First-principles data

We ran rev-vdW-DF2//r2SCAN+rVV10 on tetrakis(dimethylamido)molybdenum adsorbed on a full inhibitor layer of acetylacetone (enol) (bound by Hacac + NH2* → C5H7O2* + NH3; 3.4 per nm²) on amorphous Si<sub>3</sub>N<sub>4</sub> film surface with NH<sub>2</sub> and NH site densities of 4.3 and 4.3 nm⁻², respectively (1.16 nm² surface unit cell) (remark: not checked against measurements; one patch of a glass that a learned potential made; the slab has a lower form) and found that its energy change on adsorption of the intact molecule (negative if bound) is -0.87 eV. We ran optB88-vdW//r2SCAN+rVV10 on tricarbonyl(2,3-dimethylbutadiene)ruthenium adsorbed on methylated amorphous SiO2 (a model of SiOCH), with 2.8 Si-CH3 and 1.4 OH per nm² (1.45 nm² cell) (remark: not checked against measurements; one patch of a glass that a learned potential made; the slab may have a lower form) and found that its energy change on adsorption of the intact molecule (negative if bound) is -0.89 eV. We ran r2SCAN+rVV10 on HfCl4 adsorbed on a full inhibitor layer of (dimethylamino)trimethylsilane (bound by SiMe3(NMe2) + H* → SiC3H9* + C2H7N; 2.7 per nm²) on amorphous Al2O3 with 7.2 OH per nm² (1.11 nm² cell) (remark: not checked against measurements; one patch of a glass that a learned potential made; the slab has a lower form) and found that its energy change on adsorption of the intact molecule (negative if bound) is -0.77 eV. When tricarbonyl(trimethylenemethane)ruthenium adsorbed on a full inhibitor layer of aniline (bound by aniline + OH* → C6H6N* + H2O; 2.3 per nm²) on hydroxylated monoclinic ZrO2(-111), with 4.5 bridging OH per nm² (1.33 nm² cell) is calculated with rev-vdW-DF2//r2SCAN+rVV10 (remark: not checked against measurements), the energy change on adsorption of the intact molecule (negative if bound) is -0.71 eV. When H2 adsorbed on clean Rh(111) surface (0.99 nm² surface unit cell) is calculated with r2SCAN+rVV10 (remark: r2SCAN+rVV10's magnetism here may be an artefact; the adsorbed molecule has a nearly broken bond), the energy change on adsorption of the intact molecule (negative if bound) is -0.64 eV. When bis(ethylcyclopentadienyl)ruthenium adsorbed on a full inhibitor layer of diethyl sulfide (bound by Et2S → C2H5S* + C2H5*; 2.5 per nm²) on clean Ru(0001) surface (1.57 nm² surface unit cell) is calculated with optB88-vdW//r2SCAN+rVV10 (remark: not checked against measurements), the energy change on adsorption of the intact molecule (negative if bound) is -1.02 eV. When (3-aminopropyl)triethoxysilane adsorbed on clean W(110) surface (1.13 nm² surface unit cell) is calculated with r2SCAN+rVV10, the energy change on adsorption of the intact molecule (negative if bound) is -2.89 eV. We ran rev-vdW-DF2//r2SCAN+rVV10 on MoCl5 adsorbed on a full inhibitor layer of 3-hexyne (bound by hexyne + H* → C6H11*; 2.7 per nm²) on Mo native oxide, modeled as a-MoO<sub>3</sub> with 4.1 OH/nm² (1.46 nm² surface unit cell) (remark: not checked against measurements; one patch of a glass that a learned potential made) and found that its energy change on adsorption of the intact molecule (negative if bound) is -0.64 eV. When butanethiol adsorbed on clean Pt(111) surface (1.07 nm² surface unit cell) is calculated with r2SCAN+rVV10 (remark: its electronic state is in doubt), the energy change on adsorption of the intact molecule (negative if bound) is -1.99 eV. We ran r2SCAN+rVV10 on bis(ethylcyclopentadienyl)ruthenium adsorbed on a full inhibitor layer of aniline (bound by aniline → C6H6N* + ½ H2; 4.5 per nm²) on pristine (100) surface of TiN (1.78 nm² surface unit cell) (remark: not checked against measurements) and found that its energy change on adsorption of the intact molecule (negative if bound) is -0.59 eV. We ran r2SCAN+rVV10 on ethanol adsorbed on AlN(0001) with 0.75 ML NH<sub>2</sub> + 0.25 ML NH<sub>3</sub> on the surface Al atoms (1.00 nm² surface unit cell) (remark: not checked against measurements; the polar slab has an unscreened field) and found that its energy change on adsorption of the intact molecule (negative if bound) is -0.48 eV. We ran r2SCAN+rVV10 on bis(cyclopentadienyl)ruthenium adsorbed on a full inhibitor layer of aniline (bound by aniline → C6H6N* + ½ H2; 5.4 per nm²) on clean Cu(111) surface (1.48 nm² surface unit cell) (remark: not checked against measurements) and found that its energy change on adsorption of the intact molecule (negative if bound) is -0.46 eV. We ran optB88-vdW//r2SCAN+rVV10 on MoCl5 adsorbed on a full inhibitor layer of acetic acid (bound by AcOH + OH* → C2H3O2* + H2O; 3.8 per nm²) on disordered RuO<sub>2</sub> adlayer on Ru(0001) with surface OH coverage of 3.8 per nm² (model of native RuOx on Ru) (1.57 nm² surface unit cell) (remark: not checked against measurements; its electronic state is in doubt; one patch of a glass that a learned potential made) and found that its energy change on adsorption of the intact molecule (negative if bound) is -1.37 eV. When tetrakis(tert-butoxo)hafnium adsorbed on clean Mo(110) surface (1.54 nm² surface unit cell) is calculated with optB88-vdW//r2SCAN+rVV10 (remark: not checked against measurements), the energy change on adsorption of the intact molecule (negative if bound) is -2.82 eV. We ran optB88-vdW//r2SCAN+rVV10 on MoO2Cl2 adsorbed on a full inhibitor layer of trimethoxy(propyl)silane (bound by Si(nPr)(OMe)3 + H* → SiC5H13O2* + CH4O; 2.5 per nm²), less one molecule per cell, on amorphous HfO2 with 6.7 OH per nm² (1.19 nm² cell) (remark: not checked against measurements; includes a rearrangement of the surface; one patch of a glass that a learned potential made) and found that its energy change on adsorption of the intact molecule (negative if bound) is -1.56 eV. We ran optB88-vdW//r2SCAN+rVV10 on SiHCl3 adsorbed on amorphous Si<sub>2</sub>N<sub>2</sub>O with surface coverages of 1.7 nm⁻² for NH<sub>2</sub>, 3.4 nm⁻² for OH and 3.4 nm⁻² for NH (1.18 nm² surface unit cell) (remark: not checked against measurements; includes a surface proton's move; one patch of a glass that a learned potential made; the slab has a lower form) and found that its energy change on adsorption of the intact molecule (negative if bound) is -0.60 eV.